Computed values

| Compound | Space group | System | Method | Calculated energy gap [eV] |
|---|---|---|---|---|
| GaRu<sub>3</sub>NiY<sub>4</sub> | Cm | - | HSE06 | 0.00 |
| TaTe4I | P-1 | - | HSE06+D3(BJ) | 0.70 |
| (001) TaTiO<sub>4</sub> surface | P2/c | thickness t = 5.0 Å | HSE06 | 0.72 |
| lacunar spinel V<sub>4</sub>GeSe<sub>8</sub> | - | - | HSE06 | 0.00 |
| Bi<sub>2</sub>GaZr<sub>6</sub> | P-62m | - | HSE12s | 0.00 |
| CuSc<sub>2</sub>Y | Cmcm | - | mBEEF | 0.00 |
| PdNb | - | (100)-oriented film, ≈9-Å-thick layer with the outermost Nb substituted by Ta, indices in the ordered crystal's lattice basis | v2-sregTM | 0.00 |
| Zr<sub>3</sub>HfPb<sub>2</sub>Ba<sub>2</sub>O<sub>12</sub> | P-4m2 | - | DSH | 5.10 |
| (110) Hf<sub>2</sub>CN surface | P4/nmm | thickness t = 4.6 Å | HSE06 | 0.00 |
| Bi<sub>2</sub>Pb<sub>2</sub>S<sub>5</sub> | P-3m1 | - | v2-sregTM | 0.94 |
| Ba2Si | Pnma | (010) surface, 13.2 Å film | HSE06 | 0.35 |
| Ti8In | I4/mmm | (001) surface, 5.9 Å film | HSE06 | 0.00 |